## La2TiVO6 (P21/c), (111) surface
r2SCAN results
remark: on (111), C next to V, H to La and V
energy of CH4's fragments side by side in r2SCAN: 0.85 eV

## (1 1 2)-oriented NiNdGe surface (I41md, No. 109)
r2SCAN results
remark: on the Ni side of (112), nearest to Ni
energy of CH4's fragments side by side in r2SCAN: -0.54 eV

## (11-21)-oriented WTaGe surface (P-62m, No. 189)
r2SCAN results
remark: on the WGe side of (11−21), C next to W, H to Ta and W
energy of CH4's fragments side by side in r2SCAN: -0.65 eV

## (1 0 0)-oriented c-zirconium(IV) nitride surface (I-43d, No. 220)
r2SCAN results
remark: on (100), C next to Zr, H to N
energy of CH4's fragments side by side in r2SCAN: -1.21 eV

## thorium monosilicide (ThSi) (Cmcm, No. 63), (0 1 0) surface plane
r2SCAN results
remark: on (010), next to Th
energy of CH4's fragments side by side in r2SCAN: -0.73 eV

## (1 1 0)-oriented In7NbSb8 surface (F-43m, No. 216)
r2SCAN results
remark: on (110), C next to In, H to Nb and Sb
energy of CH4's fragments side by side in r2SCAN: 1.19 eV

## strontium oxide (SrO) (P-3m1, No. 164), (11-222) surface plane
r2SCAN results
remark: on (1 1 −2 22), C next to Sr, H to O
energy of CH4's fragments side by side in r2SCAN: -0.08 eV

## (1 0 1)-oriented ZnMg2N2 surface (I4/mmm, No. 139)
r2SCAN results
remark: on (101), C next to Mg, H to N
energy of CH4's fragments side by side in r2SCAN: 0.44 eV

## Ni6IrSb (Fm-3m), (111) surface
r2SCAN results
remark: on the Ni3Ir side of (111), C next to Ir, H to Ir and Ni
energy of CH4's fragments side by side in r2SCAN: -0.13 eV

## La3OsIr2In3 (P-62m), (11-21) surface
r2SCAN results
remark: on the OsIn side of (11−21), nearest to Os
energy of CH4's fragments side by side in r2SCAN: -0.12 eV

## KW5ReAsTe7 (P1), (001) surface
r2SCAN results
remark: on the K side of (001), C next to Re, H to As and Re
energy of CH4's fragments side by side in r2SCAN: 0.55 eV

## (0 0 1)-oriented Be2LaGe2 surface (I4/mmm, No. 139)
r2SCAN results
remark: on (001), C next to La, H to Ge
energy of CH4's fragments side by side in r2SCAN: 0.28 eV

## (1 0 0)-oriented ordered BaHf0.5Zr0.5N2 surface (I-4, No. 82)
r2SCAN results
remark: on (100), C next to Ba and Zr, H to N
energy of CH4's fragments side by side in r2SCAN: -2.46 eV

## (11-21)-oriented InIrLu surface (P-62m, No. 189)
r2SCAN results
remark: on the IrIn side of (11−21), nearest to Ir
energy of CH4's fragments side by side in r2SCAN: 0.13 eV

## (1 0 -1)-oriented Rh2ThAs surface (P21/c, No. 14)
r2SCAN results
remark: on (10−1), next to Rh and Th
energy of CH4's fragments side by side in r2SCAN: -0.07 eV

## (0001)-oriented Au2Cu8IrNi14Co18 surface (R-3m, No. 166)
r2SCAN results
remark: on the IrAu2 side of (0001), C next to Ir, H to Au and Ir
energy of CH4's fragments side by side in r2SCAN: 0.33 eV

## (0 2 1)-oriented AlNiCo3Si3 surface (P1, No. 1)
r2SCAN results
remark: on the CoSi side of (021), next to Al and Co
energy of CH4's fragments side by side in r2SCAN: -0.26 eV

## (0 0 1)-oriented ThCr2Si2-type Co2ScSi2 surface
r2SCAN results
remark: on the Sc side of (001), C next to Sc, H to Sc and Si
energy of CH4's fragments side by side in r2SCAN: 0.49 eV

## (0001)-oriented Sn3Hf2Sc3 surface (P63/mcm, No. 193)
r2SCAN results
remark: on (0001), C next to Hf, H to Hf and Sc
energy of CH4's fragments side by side in r2SCAN: -1.08 eV